Simulation summary

According to GGA-PBEsol, MnCo3B2 in Fmm2 (remark: doubtful: the cell and its end members may not have kept one structure) has a Mn2B–Co2B mixing energy (I4/mcm endmembers as reference) of 12.21 meV atom⁻¹.